First-principles data

DFT (PBEsol) run on Ti2TaCo3 (space group P4/mmm) finished: bulk elastic modulus = 216 GPa
PET-OMAD-S (machine-learned potential) run on CaCu2As2 (space group P-3m1) (remark: doubtful: the cell is unstable against strain in DFT) finished: bulk elastic modulus = 72 GPa
DFT (PBEsol) run on ZrCo4Ge6 (space group I-42m) finished: bulk elastic modulus = 156 GPa
DFT (PBEsol) run on Ra2MgF6 (space group I4/mmm) finished: bulk elastic modulus = 63 GPa
DFT (PBEsol) run on La2RhSe (space group R-3m) finished: bulk elastic modulus = 73 GPa
DFT (PBEsol) run on Pd8Al (space group I4/mmm) finished: bulk elastic modulus = 200 GPa
PET-MAD-S 1.6 (machine-learned potential) run on KNaPH (space group P3m1) finished: bulk elastic modulus = 20 GPa
PET-MAD-S 1.6 (machine-learned potential) run on TiTa2Si5Ge (space group C2) finished: bulk elastic modulus = 151 GPa
EAM (force field) run on Fe5Co6Al (space group Immm) finished: bulk elastic modulus = 173 GPa
PET-MAD-S 1.6 (machine-learned potential) run on Pd2AgSn (space group Fm-3m) finished: bulk elastic modulus = 127 GPa
PET-OMat-S (machine-learned potential) run on Pt2CoNiAl6 (space group Pm) finished: bulk elastic modulus = 141 GPa
r2SCAN meta-GGA run on MgCo2P2 (space group Fmmm) finished: bulk elastic modulus = 167 GPa
DFT (PBEsol) run on ordered Zn0.25Hg0.75S0.5Se0.5 (space group C2) finished: bulk elastic modulus = 59 GPa
DFT (PBEsol) run on LaZrNi4Ga2 (space group P-6m2) finished: bulk elastic modulus = 118 GPa
vdW-DF2 run on Na2LaYS4 (space group P2/m) finished: bulk elastic modulus = 41 GPa
PET-OMat-S (machine-learned potential) run on Rb2SbSnH (space group P21/m) finished: bulk elastic modulus = 15 GPa
HSE06 hybrid DFT run on ordered Mg0.25Hg0.25Zn0.5Se0.25S0.75 (space group Cm) finished: bulk elastic modulus = 62 GPa
PET-MAD-S 1.6 (machine-learned potential) run on ordered In0.25Al0.75P0.5Sb0.25As0.25 (space group Cm) finished: bulk elastic modulus = 65 GPa
MACE-MPA-0 (machine-learned potential) run on Fe6PdPt3Ni4 (space group P1) finished: bulk elastic modulus = 184 GPa
PET-MAD-S 1.6 (machine-learned potential) run on ordered Ag4Al1.5Ga1.5 (space group Pm) finished: bulk elastic modulus = 84 GPa
r2SCAN meta-GGA run on Ge2Si5C (space group I-4) finished: bulk elastic modulus = 110 GPa
DFT (PBEsol) run on Y3ZnAl2 (space group P-3m1) finished: bulk elastic modulus = 69 GPa
DFT (PBEsol) run on Ni3AgSn3 (space group Cm) finished: bulk elastic modulus = 116 GPa
r2SCAN meta-GGA run on CsSrSb (space group P4/nmm) finished: bulk elastic modulus = 16 GPa
r2SCAN meta-GGA run on Cs2InBr4Cl (space group I4mm) finished: bulk elastic modulus = 10 GPa
r2SCAN meta-GGA run on Fe5Pt3Pd2 (space group P4/mmm) finished: bulk elastic modulus = 200 GPa
r2SCAN meta-GGA run on Cd2BiSbO6 (space group R3) finished: bulk elastic modulus = 125 GPa
PET-OMAD-S+D3(BJ) (machine-learned potential) run on Mg2SbAsSe6 (space group R3) finished: bulk elastic modulus = 35 GPa
PET-OMAD-S (machine-learned potential) run on MoRuAl4 (space group Cmmm) finished: bulk elastic modulus = 149 GPa
DFT (PBEsol) run on La2PtPd2 (space group Immm) finished: bulk elastic modulus = 98 GPa
PET-OMat-S (machine-learned potential) run on FeCoRh2As4 (space group Cc) finished: bulk elastic modulus = 150 GPa
PET-OMAD-S (machine-learned potential) run on Ti3Pd4 (space group I4/mmm) (remark: doubtful: the cell is unstable against strain in DFT) finished: bulk elastic modulus = 157 GPa